Task: estimate the DFT-LDA result for a neutral H interstitial in PtPd3In4 in R-3m (32-atom cell, from the pure elements) (remark: doubtful: it includes the strain energy of another functional's geometry).
Answer: formation energy 0.22 eV